Computed values

A neutral Ti vacancy (V_Ti) in a sheet of TiGaCl6 (32-atom simulation cell) was studied in PBE, where its height between the outermost atoms equals 3.378 Å, its mean outward shift of the defect site's first shell of neighbours equals 0.245 Å and its largest shift of a host atom equals 0.984 Å.

Within PBEsol, a neutral Te vacancy (site 2 of 3) in a sheet of GeSc2SeTe3 (28-atom cell) is found to have a height between the outermost atoms of 10.62 Å, a mean outward shift of the defect site's first shell of neighbours of -0.052 Å and a largest shift of a host atom of 0.111 Å.

Within PBEsol, a neutral Sb-on-Te antisite (Sb_Te) (site 2 of 6) in a sheet of BiSb3Te6 (20-atom simulation cell) is found to have a height between the outermost atoms of 7.462 Å, a mean outward shift of the defect site's first shell of neighbours of -0.081 Å and a largest shift of a host atom of 0.118 Å.

Within PBEsol, a neutral In vacancy (V_In) in a sheet of InGaSeTe (36-atom simulation cell) is found to have a height between the outermost atoms of 5.372 Å, a mean outward shift of the defect site's first shell of neighbours of -0.833 Å and a largest shift of a host atom of 1.283 Å.